First-principles data

Crystal	Space group	Case	Theory	Remark	Mode-averaged phonon scattering rate at 2 THz due solely to defect-induced mass disorder [ns⁻¹]	Mode-averaged phonon scattering rate at 3 THz due solely to defect-induced mass disorder [ns⁻¹]	Mode-averaged phonon scattering rate at 4 THz due solely to defect-induced mass disorder [ns⁻¹]	Mode-averaged phonon scattering rate at 6 THz due solely to defect-induced mass disorder [ns⁻¹]	Mode-averaged phonon scattering rate at 8 THz due solely to defect-induced mass disorder [ns⁻¹]	Mode-averaged phonon scattering rate at 12 THz due solely to defect-induced mass disorder [ns⁻¹]
4H-SiC	P63mc	Sn on C's site, 4H polytype, hexagonal (h) C site, charge +2, no free-carrier scattering, 1e20 defects/cm³	PBEsol (partly with r2SCAN force constants) + T-matrix and Boltzmann transport	the same calculation in r2SCAN missed its lab check on dopants that give free carriers; rough, as its electronic state depends on the k-points; the force constants are rough; sensitive to a small gap between the defect's levels	1.6	13	110	220	70	83